Formula  Space group  Method  Result
Al2GaSc2  Amm2, orthorhombic  r²SCAN  volume 18.4 Å³/atom
Au4BiLa2Zn  P-3m1, trigonal  r²SCAN  formation energy -0.73 eV/atom